{"formula": "AuAlTe2", "sg": "I-42d", "xc": "PBEsol+D3(BJ)", "calculated electronic band gap [eV]": 0.43}
{"formula": "rock salt TaC", "sg": "Fm-3m", "case": "(111) biaxial strain, ε = -1.2%", "xc": "GW (G0W0@PBEsol)", "calculated electronic band gap [eV]": 0.00}
{"formula": "YbRuIn2", "sg": "Cmcm", "case": "on the lattice of YbNiIn2", "xc": "HSEsol", "calculated electronic band gap [eV]": 0.00}
{"formula": "TaZrSr2O6", "sg": "Fm-3m", "case": "uniaxially strained by -0.5% along [110]", "xc": "HSE", "calculated electronic band gap [eV]": 0.00}